DFT results

Calculations on a vacant Ti site (Va_Ti) in orthorhombic bismuth titanate [No. 41] (site 4a at 0 0 0.46, in the growth that favours it most) with r2SCAN with HSE06 band edges (remark: By its imaginary polar vibration the perfect crystal would distort at 0 K, and these numbers are for the undistorted form) yield an E_form (EF at midgap) of 1.34 eV.
With r2SCAN+rVV10 with HSE06 band edges, we obtain for a C-on-P substitution (C_P) in triclinic CuP₁₀ [No. 2] (site 2i at 0.17 0.13 0.01, in the growth that favours it most) an E_form (EF at midgap) of 1.87 eV.
Calculations on interstitial Na (Naᵢ) in quartz (silica) [No. 154] (in the growth that favours it most) with r2SCAN with HSE06 band edges (remark: further charges may be stable) yield an E_form (EF at midgap) of -0.12 eV.
Calculations on interstitial H in Rb2TbScTe4 [P2/m] (in the growth that favours it most) with r2SCAN+rVV10 with HSE06 band edges (remark: further charges may be stable) yield an E_form (EF at midgap) of 1.83 eV.
With r2SCAN with HSE06 band edges, we obtain for a Ge-on-P substitution (Ge_P) in orthorhombic AsCdP [No. 24] (in the growth that favours it most) an E_form (EF at midgap) of 1.04 eV.
With r2SCAN with HSE06 band edges, we obtain for a Li-on-Mg substitution (Li_Mg) in tetragonal strontium magnesium tungstate (in the growth that favours it most) an E_form (EF at midgap) of -0.17 eV.
Calculations on a N-on-As substitution (N_As) in monoclinic cobalt diarsenide [No. 14] (site 4e at 0.16 0.13 0.83, in the growth that favours it most) with r2SCAN with HSE06 band edges yield an E_form (EF at midgap) of 3.03 eV.
Calculations on a vacant Nd site (Va_Nd) in tetragonal Bi₂INdO₄ [No. 123] (in the growth that favours it most) with r2SCAN with HSE06 band edges yield an E_form (EF at midgap) of 4.88 eV.